{"formula": "Zn substituting for Ir in amorphous Ir45Ta55", "case": "averaged over sites", "xc": "RPBE on r2SCAN geometries", "remark": "the same calculation in r2SCAN missed its lab check; a learned potential made the glass; only 2 sites gave a value; sites were chosen for an easy hop of the host's atom", "activation energy of the vacancy hop relative to Ir's own (barrier difference less binding) [eV]": -0.09}